stepped 4H-SiC(000-1) surface with bilayer steps, H-terminated except at the reaction site, reaction C2H2(g) → C2H2* (addition to dangling bonds; one C atom bonds to the bare site) at a bare Si atom at a step's edge, next to an H-covered Si atom, in-plane cell area 2.62 nm² / ωB97M-V//r2SCAN+rVV10 with a CCSD(T) cluster correction (remark: not checked against measurements) / adsorption energy before reaction (negative if bound) -0.26 eV / reaction energy (from the separated reactants to the product) -1.14 eV
orthorhombic (Pca2_1) Hf0.5Zr0.5O2(001) ferroelectric capacitor with Mo(110) electrodes at zero bias, 8 cation planes thick, ordered alloy, bcc Mo strained to fit the film, abrupt single-domain model, polarization counted from cubic fluorite, with 1/2 O added and 1/2 H added for each outermost cation at its top interface, at the bottom electrode / PBEsol with a finer k-mesh on r2SCAN+rVV10 geometries (remark: the same calculation in r2SCAN+rVV10 missed its lab check; includes any change in the interface's bonding) / change in the electron barrier on polarization switching (pointing away from the electrode minus toward it) 0.17 eV
180° DW on (110) in tetragonal PbTiO3 / r2SCAN meta-GGA (remark: not checked against measurements) / wall energy 262.4 mJ/m² / barrier for the whole wall to move one step 350.3 mJ/m² / change in polarization across the wall 233.1 μC/cm²
adsorbate-free Si(100) with buckled Si-Si dimers in a p(2×2) arrangement, surface Si atom (bonded to 3 Si, and to B of the adsorbate; 0.3 Å below the adsorbate-free surface's top heavy atom) beside intact adsorbed BH3, surface coverage 0.85 nm⁻² / HSE06 ΔSCF on r2SCAN+rVV10 geometries (remark: its lab check passed, but had no case like this; partly dissociated, with a bond stretched by over 18%) / core-level Si 2p3/2 binding energy (from the vacuum level of the adsorbate-free surface, calibrated to one measured line) 104.09 eV / core-level Si 2p3/2 binding-energy shift (relative to the substrate's own line) -0.20 eV